In4GaAsSb4 (Imm2) (-1.2% biaxial strain in the (001) plane) was studied in DFT-PBEsol, where its volume equals 32 Å³ per atom.